Simulation summary

| formula | case | method | remark | result |
|---|---|---|---|---|
| Ru(0001) slab with H adatoms in threefold fcc sites at full monolayer coverage | C atom (bonded to H and 2 N; C-N 1.33 to 1.35 Å) of intact adsorbed 1,2,4-triazole, coverage 0.99 per nm² | PBEsol ΔSCF on r²SCAN+rVV10 geometries | not checked against measurements | core-level C 1s binding-energy shift (relative to C bonded to H and 2 N in gaseous triazole, 1.32 and 1.36 Å from its heavy neighbours, after adding the adsorbate-free surface's work function) -1.21 eV |
| Si(110) with adsorbed H covering the rest of the surface | band of the Ge-H stretch of GeH bonded to Ge and two Si (one mode per cell) at the reacting site after the step Si2H6(g) → Si2H5* + H* (at two bonded surface atoms (bare Ge and bare Ge)), 1.3 nm² cell | GGA-PBEsol | not checked against measurements; the product may have lower forms; rough, from few k-points | in-plane IR intensity per cell (x + y) 120 km/mol |